Simulation summary

Formula, Space group, Case, Theory, Remark, Result, experiment
SiGeO4, P21, +3% biaxial strain in the (001) plane, PW91, -, mean electron effective mass 0.69 m_e, -
SnGeSe2, -, "two-dimensional crystal, both in-plane lattice constants changed by +1.5%", r²SCAN+rVV10, -, "energy relative to the unstrained cell 2.780 meV/atom; mean in-plane stress, positive in tension 1.355 N/m", -
NbP, P-6m2, -, DFT (PBEsol), -, volume 15.6 Å³/atom, -
Eu7F12Cl2, P-6, -, PBE+U, -, largest spin moment on one atom 6.740 μB, -
cubic La2O3, -, "(111) biaxial strain, ε = +2.4%", r2SCAN meta-GGA, -, lattice constant a 11.48 Å; density 5.730 g/cm³; mean distance to the nearest neighbour 2.419 Å; shortest distance from La to its first shell of neighbours 2.399 Å; longest distance from La to its first shell of neighbours 2.537 Å; strain normal to the (111) plane -2.217 %, "unstrained La2O3 (cubic C-type (bixbyite), Ia-3): a = 11.37 Å; unstrained La2O3 (cubic, Ia-3): density = 5.898 g/cm³"
TaSnSe2S2, -, sheet, DFT-LDA, -, computed band gap 0.00 eV, -
InGaAlAs3, Cm, "ε_[001] = -0.5%, uniaxial", GFN1-xTB (tight binding), -, "energy relative to the unstrained cell 0.075 meV/atom; uniaxial stress, positive in tension -0.207 GPa", -
3C-SiC, F-43m, -, revTPSS, doubtful: it includes the strain energy of another functional's geometry, formation energy -0.37 eV/atom, "formation enthalpy = -62.7 kJ/mol (3C, 298 K)"
Ba2AsTaO6, P4/mmm, using the Ba2SbTaO6 cell parameters, r2SCAN meta-GGA, -, density of states within about 0.2 eV of the Fermi level 0.046 states/eV per atom, -
CaMn2As2, P-3m1, -, DFT (PBEsol), -, net magnetic moment 0.00 μB/atom, -
Ca6N2SbAs, Fm-3m, +1.2% biaxial strain in the (110) plane, PET-OMat-S (machine-learned potential), -, "energy relative to the unstrained cell 2.800 meV/atom; mean in-plane stress, positive in tension 1.631 GPa", -
SrPd2As2, P4/nmm, -, MACE-MPA-0 (machine-learned potential), -, volume 20.4 Å³/atom, -
LuH2Cl, P6/mmm, -, DFT (PBE), -, formation energy -1.06 eV/atom, -
Ge2AsScO5, P3m1, -, SCAN, doubtful: it includes the strain energy of another functional's geometry, formation energy -1.57 eV/atom, -
In6GaAlN8, P3m1, -, MACE-MPA-0 (machine-learned potential), -, elastic constant C44 56.02 GPa; Poisson's ratio (Hill average) 0.296; Vickers hardness (empirical estimate) 9.185 GPa; longitudinal speed of sound in a polycrystal 5.759 km/s; transverse speed of sound in a polycrystal 3.100 km/s; elastic Debye temperature 420.4 K, -
Ga3TeSeS, -, "sheet, +1.5% biaxial strain in its plane", DFT-LDA, -, "energy relative to the unstrained cell 3.598 meV/atom; mean in-plane stress, positive in tension 1.350 N/m", -